DFT results

monoclinic Ga$_{2}$O$_{3}$, H–O complex (H$_\text{i}$–O$_\text{i}$), spin magnetic moments of 1 and 0 μB in charge states 0 and -1, respectively, metastable in charge state -1 by HSE06 (remark: one charge is never the lowest (negative U); the host also self-traps holes; such energies were too low in their lab check) -> vertical emission energy if radiative (hole capture at charge -1) 0.74 eV
monoclinic HfO$_{2}$, Ti–H complex (Ti$_\text{Hf}$–H$_\text{i}$), spin magnetic moments of 0 and 1 μB in charge states -1 and -2, respectively, metastable in charge state -2 by HISS (remark: one charge is never the lowest (negative U); the pair isn't bound at some charges; the host also self-traps holes; such values missed their lab check) -> vertical emission energy if radiative (hole capture at charge -2) 2.92 eV, vertical photoionization energy (hole release from charge -1) 6.09 eV
4H-SiC in P63mc, Fe on Si's site, on the hexagonal site of Si, net spin 3 μB at charge +1 and 4 μB at charge 0 by HISS (remark: the spin is unsure; such values missed their lab check) -> vertical emission energy if radiative (electron capture at charge +1) 2.81 eV, vertical photoionization energy (electron release from charge 0) 3.46 eV, vertical emission energy if radiative (hole capture at charge 0) 0.22 eV, vertical photoionization energy (hole release from charge +1) 0.87 eV
ordered Hf$_{0.5}$Zr$_{0.5}$O$_{2}$ in No. 7, C–H complex (C$_\text{O}$–H$_\text{i}$), O site, 2 Hf + 2 Zr neighbours at a mean 2.19 Å, net moment 1 μB at charge 0 and 0 μB at charge -1, metastable form at charge 0 by HISS (remark: one charge is never the lowest (negative U); such values missed their lab check) -> vertical emission energy if radiative (electron capture at charge 0) 2.20 eV, vertical photoionization energy (electron release from charge -1) 4.48 eV
monoclinic ZrO$_{2}$, Se on the O site, on O bonded to 4 Zr at 2.21 Å on average, magnetization 1 μB per cell at charge +5 and 0 μB per cell at charge +4 by HISS (remark: it has rearranged away from the named sites; one charge is never the lowest (negative U); an unsure charge correction; such values missed their lab check) -> vertical emission energy if radiative (electron capture at charge +5) 4.46 eV
wurtzite GaN in P63mc, P on N's site next to Sc on Ga's site, net spin 1 μB at charge +1 and 0 μB at charge 0 by HSE06 (remark: the pair isn't bound at some charges; such energies were too low in their lab check) -> vertical emission energy if radiative (electron capture at charge +1) 2.38 eV, vertical photoionization energy (hole release from charge +1) 0.84 eV
zinc-blende GaAs in No. 216, Rh on the Ga site, total magnetic moment 1 μB for q = +1 and 2 μB for q = 0 by HISS (remark: the spin is unsure; such values missed their lab check) -> vertical emission energy if radiative (electron capture at charge +1) 1.19 eV, vertical photoionization energy (electron release from charge 0) 1.52 eV, vertical emission energy if radiative (hole capture at charge 0) 0.20 eV, vertical photoionization energy (hole release from charge +1) 0.53 eV
beta-Si3N4 in P63/m, B on Si's site next to C on Si's site, net spin 2 μB at charge +1 and 1 μB at charge 0, in a metastable form at charge 0 by HSE06 (remark: such energies were too low in their lab check) -> vertical emission energy if radiative (electron capture at charge +1) 3.84 eV, vertical photoionization energy (hole release from charge +1) 1.92 eV
alpha-Al$_{2}$O$_{3}$ in No. 167, C–vacancy complex (C$_\text{O}$–V$_\text{O}$), total magnetic moment 1 μB for q = +3 and 0 μB for q = +2 by HSE06 (remark: it has rearranged away from the named sites; one charge is never the lowest (negative U); such energies were too low in their lab check) -> vertical emission energy if radiative (electron capture at charge +3) 4.36 eV, vertical photoionization energy (electron release from charge +2) 7.47 eV, vertical emission energy if radiative (hole capture at charge +2) 0.64 eV, vertical photoionization energy (hole release from charge +3) 3.75 eV
hexagonal La$_{2}$O$_{3}$, Cr on the La site, total magnetic moment 2 μB for q = +1 and 3 μB for q = 0 by r2SCAN (remark: such energies were too low in their lab check) -> vertical emission energy if radiative (electron capture at charge +1) 0.39 eV, vertical photoionization energy (electron release from charge 0) 3.19 eV
α-quartz SiO2 in P3221, Ge on Si's site next to a vacancy of O, net spin 0 μB at charge +2 and 1 μB at charge +1 by DD-r2SCAN (remark: one charge is never the lowest (negative U); an unsure charge correction; such values missed their lab check) -> vertical emission energy if radiative (electron capture at charge +2) 3.34 eV, vertical photoionization energy (electron release from charge +1) 9.04 eV, vertical emission energy if radiative (hole capture at charge +1) 1.54 eV, vertical photoionization energy (hole release from charge +2) 7.24 eV
wurtzite ZnO, Ir on the Zn site, total magnetic moment 0 μB for q = +3 and 1 μB for q = +2 by DD-r2SCAN (remark: such values missed their lab check) -> vertical emission energy if radiative (electron capture at charge +3) 1.08 eV, vertical photoionization energy (hole release from charge +3) 2.27 eV
periclase (MgO), O monovacancy, total magnetic moment 1 μB for q = +1 and 0 μB for q = 0 by HSE06 (remark: such energies were too low in their lab check) -> vertical emission energy if radiative (electron capture at charge +1) 1.56 eV, vertical photoionization energy (electron release from charge 0) 3.99 eV, vertical emission energy if radiative (hole capture at charge 0) 2.55 eV, vertical photoionization energy (hole release from charge +1) 4.98 eV
diamond cubic Si in Fd-3m, As on Si's site next to As on Si's site, net spin 1 μB at charge +1 and 0 μB at charge 0 by HSE06 (remark: it has rearranged away from the named sites; the pair isn't bound at some charges; such energies were too low in their lab check) -> vertical emission energy if radiative (electron capture at charge +1) 0.16 eV, vertical photoionization energy (electron release from charge 0) 1.06 eV, vertical emission energy if radiative (hole capture at charge 0) 0.07 eV, vertical photoionization energy (hole release from charge +1) 0.98 eV